ordered AlAs0.25P0.75 (P-43m); PET-OMat-S (machine-learned potential); volume per atom: 21.5 Å³/atom
PdNiGeSi (P21/m), +3% biaxial strain in the (001) plane; vdW-DF-cx; electronic DOS in a window of about ±0.2 eV centered on the Fermi energy: 0.343 states/eV per atom